DFT results

compound; symmetry; system; functional; result
monoclinic Si2GeO6; C2; +2.4% biaxial strain in the (001) plane; PBEsol; volume 13.6 Å3/atom
BaPbSn2O6; P4/mmm; -; LDA; electron band mass 0.24 m_e